When Cs8Pt in I4/m is calculated with r2SCAN, the plasma energy (minimum over polarisation directions) is 1.78 eV, the ratio of the two largest principal plasma energies (smaller/larger) is 0.62, the solar absorptance of a flat surface is 63 %, the visible light transmittance of a film 200 nm thick is 7 %, the −Re(ε)/Im(ε) at a wavelength of 555 nm is 0.00 and the reflectivity at 555 nm is 9 %. We ran r2SCAN on CdIn₂GeN₄ in Pmn2₁ and found that its enthalpy of formation is -0.1 eV per atom. We ran r²SCAN+U on vanadium pentoxide in P4₂/mbc and found that its enthalpy of formation is -2.3 eV per atom. Experimentally, V2O5 (Pmmn) has a formation enthalpy of -1600 kJ/mol (298 K). When In₂Ti₉N₈ in P3̄m1 is calculated with r2SCAN, the theoretical band gap is 0.0 eV. We ran HSE06 on Tl₂PdAs₄Se₈ in P1̄ and found that its theoretical minimum vertical gap between the valence and conduction bands is 1.10 eV and its bandgap calculated with spin–orbit coupling (SOC) is 1.04 eV. We ran r²SCAN+rVV10 on a (112)-oriented ordered Mg₀.₅Cd₀.₅I₂ surface in I4̄ and found that its E_surf is 0.2 J/m^2. When NaSc₂PS₂ in R3̄m is calculated with r²SCAN+rVV10, the theoretical band gap is 0.5 eV. We ran Boltzmann equation in PET-MAD, on a structure that the potential relaxed and DFT didn't on Rb₂NaTlZn₆O₈ in P2₁ (temperature: 300) and found that its MLIP-BTE fraction of phonon thermal conductivity arising from intermode tunneling at 300 K is 39.67 %, its relative contribution of four-phonon processes to the scattering of heat-carrying modes at 300 K, from the Boltzmann transport equation with a machine-learned potential is 8.4 %, its κ-weighted median phonon MFP (MLIP, BTE, 300 K) is 6.2 nm, its a-axis lattice thermal conductivity at 300 K (BTE, machine-learned potential) is 0.82 W m⁻¹ K⁻¹, its lattice thermal conductivity κ_b at 300 K from BTE calculations with an ML potential is 1.03 W m⁻¹ K⁻¹ and its κ_L along c at 300 K (MLIP-BTE) is 1.29 W m⁻¹ K⁻¹. When a (211)-oriented TiTc₂Si surface in Fm3̄m is calculated with r2SCAN, the work function is 4.2 eV. We ran r2SCAN on a (110)-oriented Ta₂W₃Si₁₀ surface in I4/mmm and found that its E_surf is 2.4 J/m^2. When BaTaO3 in Pm-3m is calculated with r²SCAN+rVV10, from the Fermi surface, the average plasma frequency is 4.94 eV. When Hf₃Be₄C₅ in R3̄m is calculated with r2SCAN, the ρ is 8.97 g cm⁻³, the decomposition energy (negative if stable) is 50 meV atom⁻¹, the atomization energy per atom is 6.67 eV per atom and the DOS at E_F is 0.08 per eV per atom.